Simulation summary

InScSTe2, sheet by DFT (PBEsol) (remark: without LO-TO splitting) => highest-frequency Γ mode without LO–TO splitting 278 cm^-1
La3Ir2 (R-3) by BLYP => E$_{form}$ -0.82 eV/atom